crystal & symmetry & case & functional & remark & isotropic ²⁹Si hyperfine coupling a [MHz] & axial ²⁹Si hyperfine coupling b (A∥ = a + 2b) [MHz] \\
\hline
4H-SiC & P63mc & substitutional vanadium impurity at the Si site adjacent to a vacant C site, 4H polytype, charge -2, spin 1/2, on the hexagonal site of C and the quasi-cubic site of Si, about Cs symmetry, nucleus: Si with 3 C at 1.92 to 1.96 Å and 1 V at 2.58 Å, 2.58 Å from the atom with the most spin, mean of 2 alike & r2SCAN on HSE06 geometries & the isotropic part lacks core polarization & 91.7 & 4.86 \\